- bare Ru(0001) surface, surface Ru atom (bonded to 9 Ru, and to N of the adsorbate; 0.1 Å above the adsorbate-free surface's top heavy atom; one of 2 alike) beside intact adsorbed Hf(NMe2)4, coverage = 0.99/nm2: r2SCAN on r2SCAN+rVV10 geometries ground-state Bader charge of Ru -0.02 e, atoms-in-molecules (AIM) charge on Ru with the core vacancy present and its charge counted -0.27 e